Computed values

With MEAM (force field), we obtain for the (100) surface of D022-ordered CrNi3 (film thickness 6.9 Å) (remark: not the ground state) a surface energy of 1.9 J/m2.

Calculations on the neutral Hf self-interstitial (Hf_{i}) in Sc4HfZrO10 (Pm) (32-atom supercell) with PBEsol yield a largest shift of a host atom of 0.831 Å.

With PBE, we obtain for face-centered cubic palladium a bulk modulus of 172 GPa. When Pd (Fm-3m) is measured, the bulk modulus is 189 GPa (fcc, 293 K, adiabatic).

Calculations on the (101) surface of RuCuAl4 (P4/mmm) (10.0 Å film) with PBEsol yield a surface energy of 1.3 J/m2.

Calculations on the (110) surface of zinc-blende SnGe (4.4 Å slab, dangling bonds saturated with H) with PBE yield an electron affinity of 3.5 eV.

Calculations on a (010)-oriented slab of MgZn2S3 (~12 Å thick ({110} of the parent cubic lattice), outermost S replaced by Te) with revPBE+D3(BJ) yield an electron affinity of 3.0 eV.

With PBE, we obtain for a neutral vacancy on the Ta sublattice (V_{Ta}) (12-fold site) in Ta3B2 (P4/mbm) (30-atom supercell) a mean outward shift of the defect site's first shell of neighbours of -0.028 Å and a largest shift of a host atom of 0.069 Å.

Calculations on the (11-20) surface of NbVN2 (P3m1) (film thickness 7.7 Å) with PET-OMat-S (machine-learned potential) yield a surface energy of 1.3 J/m2.

With HSE06, we obtain for the (001) surface of periclase (magnesium monoxide) (film thickness 4.3 Å) a theoretical smallest direct gap of 4.684 eV. Experimentally, bulk MgO (rock-salt, Fm-3m) has a band gap of 7.8 eV (approximate).

Calculations on Li2SbNbO6 (R-3) with PBEsol yield a theoretical widest gap near the Fermi level of 2.808 eV and a theoretical gap between filled and empty levels of 2.808 eV.

With PBEsol, we obtain for Sn substituting for Mo (site 2 of 2) in delta-MoN (P63mc) (12.5% Sn) a density of states within about 0.4 eV of the Fermi level of 0.488 states/eV per atom.

Calculations on a neutral La vacancy in LaRu2Si2 (I4/mmm) (25-atom cell) with PBEsol yield a mean outward shift of the defect site's first shell of neighbours of -0.004 Å and a largest shift of a host atom of 0.016 Å.

Calculations on the (010) surface of BaPI (Cc) (film thickness 5.1 Å) with PBE (remark: doubtful: the cells may differ in a second way, such as a distortion that only some of them made, so their differences needn't come from the stated change) yield an ionization potential of 3.8 eV.

Calculations on the (10-10) surface of WMo2 (P-3m1) (15.4 Å film) with PBEsol yield a work function of 4.2 eV.

Calculations on the (110) surface of ScAlN2 (P4/mmm) (film thickness 19.3 Å) with PET-OMAD-S (machine-learned potential) yield a surface energy of 1.1 J/m2.

Calculations on BaCdSbF (P4/nmm) with PBEsol yield a theoretical band gap of 0.3 eV.